First-principles data

| crystal | system | functional | remark | result |
|---|---|---|---|---|
| free-standing Al<sub>2</sub>O<sub>3</sub>(100) (θ parent phase, C2/m, thickness of 6 cation layers) | indexed on a 11.8 × 2.9 × 5.6 Å cell, 2×1 cell, with 2 HF taken up on each face per 33 Å² cell | one-shot HSE06 on r2SCAN+rVV10 orbitals and geometries | not checked against measurements; sensitive to the arrangement of H; the k-mesh can miss a band edge | energy from the valence band maximum to the vacuum level (average of both surfaces) 7.97 eV; average electron affinity (EA) of the top and bottom surfaces 1.47 eV; calculated band gap (counting any surface states) 6.50 eV |
| aqueous conversion of [Sn(C6H6O7)(OH)2(H2O)2] (distorted octahedral, singlet, ligand bound by 1 alcohol O and 1 carboxyl O, protonated at carboxyl O ×2) to [Sn(C6H6O7)(OH)2(H2O)] (octahedral, singlet, ligand bound by 1 alcohol O and 2 carboxyl O, protonated at carboxyl O ×2) | balanced by liquid water; ligand, in any protonation state: citrate | r2SCAN-D4/SMD//B3LYP-D4 with no outer waters | not checked against measurements | ΔG° at 25 °C 13.8 kJ/mol |
| NH<sub>2</sub>/NH-terminated amorphous Si<sub>3</sub>N<sub>4</sub> (4.3 NH<sub>2</sub>/nm², 4.3 NH/nm²) | reaction Mo(CO)6 → MoC6O6(NH2)* (in which the surface's Si-N bond parts, with what it took from the surface in brackets) at a full inhibitor layer of HCOOH (bound by HCOOH + NH2* → CHO2* + NH3; 4.3 per nm²), less one molecule per cell,, 1.16 nm² cell | r2SCAN+rVV10 | not checked against measurements; its edge-sharing tetrahedra may be unusually reactive; one patch of a glass that a learned potential made; the slab has a lower form | ΔE, separated reactants → adsorbed products -0.80 eV |
| bixbyite Y<sub>2</sub>O<sub>3</sub> | As substitutional on O, with the pure elements as reservoirs | rev-vdW-DF2 with HSE06 band edges | not checked against measurements | defect formation energy E^f for a mid-gap Fermi level 7.22 eV; ground-state defect charge for E<sub>F</sub> − E<sub>V</sub> = E<sub>g</sub>/2 1 e |
| gaseous (cyclopentadienyl)indium (InCp) | In atom (bonded to 5 C), isolated molecule | RPBE ΔSCF on r2SCAN+rVV10 geometries | its lab check passed, but lacked some of these elements | indium 3d5/2 core-electron binding energy relative to that of In bonded to 3 C in an isolated In(CH₃)₃ molecule 0.13 eV |
| pre-reaction complex for MoO<sub>2</sub>Br<sub>2</sub> + Si(NH<sub>2</sub>)(OSiH<sub>3</sub>)<sub>3</sub> → MoO(NHSi(OSiH<sub>3</sub>)<sub>3</sub>)(OH)Br<sub>2</sub> in the gas phase | singlet; second reactant: a molecular model of an amino group on oxide; surface modeled: silicon oxynitride | PBE0-D3(BJ)//ωB97X-D3(BJ) | not checked against measurements | enthalpy at 298 K with respect to the infinitely separated reactants -76.8 kJ/mol |
| two-atom system of uncharged O and Ir in free space | lowest electronic state found, spin-unrestricted | scalar-relativistic r2SCAN | - | ⟨S²⟩ at 0.5 Å 3.76; ⟨S²⟩ at 0.6 Å 3.76; ⟨S²⟩ at 0.7 Å 0.76; ⟨S²⟩ at 0.8 Å 0.76; ⟨S²⟩ at 0.9 Å 0.76; ⟨S²⟩ at 1 Å 0.75 |
| acetone adsorbed on bare C54-TiSi2(001) | coverage 0.64 per nm², intact | optB88-vdW | the thin slab distorts; the surface is metastable, as it has a lower form | minimum O-Ti distance between adsorbate O and surface Ti 2.22 Å |